| Crystal | Symmetry | Functional | Remark | Magnetic moment [μB/atom] |
|---|---|---|---|---|
| Zr2CdTe | Fm-3m | r2SCAN+rVV10 | - | 0.00 |
| tetragonal La2 Pb1 Sb1 Te2 | P-4m2 | DFT-r2SCAN | - | 0.00 |
| tetragonal C1 N1 Se1 Tl1 | P4/nmm | r2SCAN+rVV10 | - | 0.00 |
| orthorhombic I1 In1 Te1 | Cmc21 | rev-vdW-DF2 | - | 0.00 |
| tetragonal Br2 Cl5 Cs3 Pb2 | I4/mmm | r2SCAN+rVV10 | - | 0.00 |
| trigonal Cl6 Cs2 Li1 Sc1 | P-3m1 | r2SCAN+rVV10 | - | 0.00 |
| tetragonal Ba1 I6 Tl4 | P4/mmm | r2SCAN+rVV10 | - | 0.00 |
| Ho2CBi | P63/mmc | DFT-r2SCAN | 4f moments left out | 0.00 |